Computed values

the mean of r²SCAN and BEEF-vdW run on atomic oxygen on a Nb monolayer on Mo/Nb(110) finished: O adsorption energy at 1/4 ML coverage = -4.81 eV, adsorption energy of oxygen on increasing the coverage from 1/4 to 1/2 ML = -4.57 eV, work function change at 1/4 ML = 0.01 eV, wavenumber of the perpendicular mode of adsorbed O at 1/4 ML = 481 cm-1, energy of interchanging the first and second layers of the O-covered surface = 0.59 eV/atom
PET-MAD (a learned potential) run on O adsorbed on a Re/Pd/Re(0001) sandwich structure strained by +4.2% finished: O adsorption energy at 1/4 ML coverage = -5.19 eV, adsorption energy of oxygen on increasing the coverage from 1/4 to 1/2 ML = -4.77 eV, O adsorption energy (θ = 1/2 → 1 ML) = -3.69 eV, wavenumber of the perpendicular mode of adsorbed O at 1/4 ML = 397 cm-1
BEEF-vdW (VASP, free layers: 2, k points: 12, layers: 4) run on O adsorbed on an Ir/Pt/Ir(111) sandwich structure strained by -1.3% finished: O adsorption energy at 1/4 ML coverage = -1.76 eV, adsorption energy of oxygen on increasing the coverage from 1/4 to 1/2 ML = -1.26 eV, O adsorption energy (θ = 1/2 → 1 ML) = -0.0478 eV, work function change at 1/4 ML = 0.23 eV, wavenumber of the perpendicular mode of adsorbed O at 1/4 ML = 514 cm-1
RPA (GPAW) run on oxygen on a monolayer of Zn on Os on Re(0001) at +3% strain finished: O adsorption energy at 1/4 ML coverage = -2.37 eV, adsorption energy of oxygen on increasing the coverage from 1/4 to 1/2 ML = -1.95 eV, O adsorption energy (θ = 1/2 → 1 ML) = -0.0302 eV
PET-MAD (a learned potential) run on oxygen adlayer on a Hf(0001) slab strained by +1% finished: O adsorption energy at 1/4 ML coverage = -7.44 eV, adsorption energy of oxygen on increasing the coverage from 1/4 to 1/2 ML = -7.03 eV, O adsorption energy (θ = 1/2 → 1 ML) = -6.54 eV, wavenumber of the perpendicular mode of adsorbed O at 1/4 ML = 465 cm-1
r²SCAN (VASP, free layers: 2, k points: 12, layers: 4) run on O/Hf(1 ML)/Zr(0001) finished: O adsorption energy at 1/4 ML coverage = -6.66 eV, adsorption energy of oxygen on increasing the coverage from 1/4 to 1/2 ML = -6.45 eV, O adsorption energy (θ = 1/2 → 1 ML) = -5.68 eV, work function change at 1/4 ML = -0.31 eV, wavenumber of the perpendicular mode of adsorbed O at 1/4 ML = 434 cm-1
RPA (GPAW) run on chemisorbed oxygen on Ti(0001) finished: O adsorption energy at 1/4 ML coverage = -5.99 eV, adsorption energy of oxygen on increasing the coverage from 1/4 to 1/2 ML = -5.68 eV, O adsorption energy (θ = 1/2 → 1 ML) = -5.07 eV
r²SCAN (VASP, four layers) run on oxygen on a monolayer of Al on Re(0001) finished: O adsorption energy at 1/4 ML coverage = -4.73 eV, adsorption energy of oxygen on increasing the coverage from 1/4 to 1/2 ML = -4.44 eV, O adsorption energy (θ = 1/2 → 1 ML) = -4.97 eV, work function change at 1/4 ML = 0.41 eV
r²SCAN (VASP, free layers: 2, k points: 12, layers: 4, spin orbit: False) run on oxygen on Ir(111) at -5% strain finished: O adsorption energy at 1/4 ML coverage = -1.41 eV, adsorption energy of oxygen on increasing the coverage from 1/4 to 1/2 ML = -1.07 eV, work function change at 1/4 ML = 0.39 eV, wavenumber of the perpendicular mode of adsorbed O at 1/4 ML = 546 cm-1
HSE06 (our DFT code, free layers: 2, layers: 4) run on O adsorbed on a Ru/Pd/Ru(0001) sandwich structure strained by +4% finished: O adsorption energy at 1/4 ML coverage = -3.81 eV, adsorption energy of oxygen on increasing the coverage from 1/4 to 1/2 ML = -2.90 eV, O adsorption energy (θ = 1/2 → 1 ML) = -2.33 eV, work function change at 1/4 ML = 0.21 eV
r²SCAN (our DFT code, four layers) run on oxygen on Tc(0001) at -1.8% strain finished: O adsorption energy at 1/4 ML coverage = -3.64 eV, adsorption energy of oxygen on increasing the coverage from 1/4 to 1/2 ML = -3.41 eV, O adsorption energy (θ = 1/2 → 1 ML) = -2.85 eV, work function change at 1/4 ML = 0.34 eV, wavenumber of the perpendicular mode of adsorbed O at 1/4 ML = 541 cm-1
r²SCAN (VASP) run on oxygen on Re_ML/Ru/Pt(111) finished: O adsorption energy at 1/4 ML coverage = -3.69 eV, adsorption energy of oxygen on increasing the coverage from 1/4 to 1/2 ML = -3.64 eV